Computed values

## SiC (space group P63mc), interstitial Si at the Si core of the basal 90° Shockley partial, 4H polytype, Burgers vector 1/3⟨1-100⟩, line along ⟨11-20⟩, glide plane (0001), core structure: glide set, with the single-period reconstruction, one defect per 12.3 Å of line
HSE06 on r2SCAN geometries results
remark: the same calculation in r2SCAN missed its lab check in Si; may include the metastable core's own relaxation
binding energy to the dislocation (positive if they attract, Fermi level 0.76 eV above the valence band): 3.49 eV
binding energy to the dislocation (positive if they attract, Fermi level 2.61 eV above the valence band): 6.00 eV

## GaAs (space group F-43m), interstitial Ni at the Ga core of the Frank partial of vacancy type, Burgers vector 1/3⟨111⟩, line along ⟨110⟩, fault plane (111), lowest core structure found, one defect per 16.0 Å of line
r2SCAN results
remark: this method missed its lab check in Si; includes the potential of a charged line, which depends on the cell
binding energy to the dislocation (positive if they attract, Fermi level at mid-gap, charge +1 at the core and 0 in the bulk): 0.80 eV
binding energy to the dislocation (positive if they attract, charge +1): 1.11 eV

## Si (space group Fd$\bar{3}$m, #227), Ga interstitial at the interstitial-type Frank partial dislocation, Burgers vector 1/3⟨111⟩, line along ⟨110⟩, fault plane (111), core structure: 5/7 ring, with every atom fourfold, one defect per 15.4 Å of line
HSE06 on r2SCAN geometries results
remark: the same calculation in r2SCAN missed its lab check
binding energy to the dislocation (positive if they attract, charge +1): 1.51 eV